Calculated properties

According to DFT-r2SCAN, the neutral La self-interstitial (La_{i}) in IrLa6P2Se3 (P-1) (36-atom host supercell) has a largest host-atom relaxation distance of 0.488 angstrom.
According to DFT-r2SCAN, Al3AsGa2PSb3 (C2) has an E_f of -0.34 eV atom⁻¹.
According to DFT-r2SCAN, a (100) film of Al4CoRu3 (~8 Å thick ({110} of the parent cubic lattice), outermost Al replaced by Si) has a work function φ of 4.82 eV.
According to N12, a neutral Ag vacancy (V_{Ag}) (site 2 of 2) in Ag3CuPd12 (P4/mmm) (32-atom host supercell) has an electronic density of states near the Fermi level (within about 0.4 eV) of 1.019 states/eV per atom.
According to r2SCAN+rVV10+SOC, a Sr atom occupying an Y lattice site (Sr_{Y}) (14-fold site) in Rh4Y3Zr (P4/mmm) (1 out of 12) has a substitution energy of 1.48 eV.
According to DFT-PBEsol, F2Fe2OSe2Sr2 (100) (I4/mmm) (4.0-Å-thick slab) has an electron affinity χ of 4.21 eV.
At the DFT-PBEsol level, a neutral Zn-on-Te antisite (Zn_{Te}) (site 1 of 2) in BeTe2Zn (Pmc2_1) (32-atom host supercell) (remark: doubtful: the result may have an error that comes from the set-up or the analysis) shows a largest atomic spin magnetic moment of 0.202 μB.
At the DFT-PBEsol level, Cu2NiSr (R-3m) shows an average volume per atom of 18.6 A^3/atom.
At the PBEsol0 level, Ag4Bi3Ca4Sb (Pm) shows a calculated band-gap energy of 0.69 eV.
At the DFT (LDA) level, Y substituting for Ca in CaAg2 (Imma) (1 in 8) (remark: doubtful: it includes the strain energy of another functional's geometry) shows a substitution energy of -0.02 eV.
At the DFT-r2SCAN level, CoGeZr (Pnma) shows an E_f of -0.67 eV atom⁻¹.
According to DFT-r2SCAN, Ga2MoTi3 (010) (Cmmm) (12.9-Å-thick slab) has a work function φ of 4.31 eV.